Simulation summary

We ran DFT-r2SCAN on ordered CaMnRhAs1.5P0.5 (C2, No. 5) and found that its cell volume per atom is 17.0 Å³ per atom.
We ran PET-OMat-S (machine-learned potential) on intermetallic ZrRhAl2 (Cmcm, No. 63) and found that its cell volume per atom is 17.1 Å³ per atom.
When V2InN (vanadium indium nitride) (R-3m, No. 166) is calculated with HSE03, the cell volume per atom is 13.0 Å³ per atom.
We ran DFT-HSE06 on Ni4Al3Ge (nickel aluminum germanide) (Im-3m, No. 229) and found that its cell volume per atom is 11.8 Å³ per atom.
When Al3AsBSb3 (R3m, No. 160) is calculated with PET-OMAD-S (machine-learned potential), the cell volume per atom is 24.6 Å³ per atom.
We ran DFT (LDA) on Sr5MgO6 (strontium magnesium oxide) (C2/m, No. 12) (+1% biaxial strain parallel to (100)) and found that its cell volume per atom is 15.4 Å³ per atom.
When intermetallic Ca3Zn2Ga (P4/mmm, No. 123) is calculated with PET-OMat-S (machine-learned potential), the cell volume per atom is 25.0 Å³ per atom.
When Ag2HgS3SeSn (Cm, No. 8) (-2% [010] uniaxial strain) is calculated with r2SCAN+SOC, the cell volume per atom is 25.2 Å³ per atom.
We ran DFT-r2SCAN on intermetallic Zr3CuZn2 (P4/mmm, No. 123) and found that its cell volume per atom is 18.0 Å³ per atom.
We ran LAK on intermetallic TiOsAl2 (F-43m, No. 216) and found that its cell volume per atom is 14.6 Å³ per atom.
When BaGa2Se4 (barium gallium selenide) (Cccm, No. 66) is calculated with BEEF-vdW, the cell volume per atom is 30.7 Å³ per atom.
We ran DFT-HSE06 on niobium digermanide (Fddd, No. 70) and found that its cell volume per atom is 16.1 Å³ per atom.